Simulation summary

r2SCAN+rVV10 run on anatase cell of 16 TiO2 units with 1 Sc and 1 Sb occupying Ti positions, lowest-energy configuration found, zero stress, space group Pm (remark: not checked against measurements) finished: min(a, b, c) = 3.793 Å, intermediate lattice parameter = 3.796 Å, longest lattice parameter = 9.627 Å, V/f.u. = 34.65 Å^3, largest deviation of an atom from its ideal position = 0.13 Å
r2SCAN+rVV10 run on 4 Be_Sr in 16-formula-unit wurtzite SrO, single SQS, zero stress, space group P1 (remark: not checked against measurements; the wurtzite cell is probably only metastable; the wurtzite cell's phonons weren't tested) finished: min(a, b, c) = 3.992 Å, intermediate lattice parameter = 4.086 Å, longest lattice parameter = 5.108 Å, V/f.u. = 35.98 Å^3, largest deviation of an atom from its ideal position = 1.97 Å
r2SCAN+rVV10 run on α-PbO2-type TiO2 co-doped with 1 In on Ti sites and 1 Cl on O sites in 16 formula units, most stable configuration found, fully relaxed cell, P1 symmetry (remark: not checked against measurements; the α-PbO2-type cell's phonons weren't tested) finished: min(a, b, c) = 4.598 Å, intermediate lattice parameter = 4.941 Å, longest lattice parameter = 5.577 Å, V/f.u. = 31.66 Å^3, largest deviation of an atom from its ideal position = 0.40 Å